| Compound | Symmetry | Case | Theory | DOS within ~0.4 eV of E_F [states/eV per atom] |
|---|---|---|---|---|
| HfZrSbAs | P3̄m1 | neutral hafnium antisite on the antimony site (HfSb), 32 atoms/cell | r²SCAN | 0.484 |